First-principles data

[DFT (PBEsol)] interphase-boundary diffusion of H along coincidence-matched Mo(110)/Ta-terminated WC-prototype TaN(0001), surface cell ratio 15:14, misorientation 0.4°, ε1 = 1.4% and ε2 = -0.7% in TaN (remark: the same calculation in r2SCAN missed its lab check; an idealized interface): energy of the substitutional H above the most stable state of H there = 2.53 eV, energy of the interstitial H above the most stable state of H there = 0.00 eV
[RPBE] lattice diffusion of H in Cu (remark: the same calculation in r2SCAN missed its lab check): energy of the substitutional H above the most stable state of H there = 0.84 eV, energy of the interstitial H above the most stable state of H there = 0.00 eV